## hafnium vanadium fluoride HfVF6 (#225)
PET-OMat corrected by r2SCAN results
CTE anisotropy Δα (max − min over a, b and c) between 300 K and 800 K, from MD using a DFT-corrected force field: 0.0 ×10⁻⁶ K⁻¹

## cubic MnZrF6 (Fm-3m)
PET-OMat corrected by r2SCAN results
CTE anisotropy Δα (max − min over a, b and c) between 300 K and 800 K, from MD using a DFT-corrected force field: 0.0 ×10⁻⁶ K⁻¹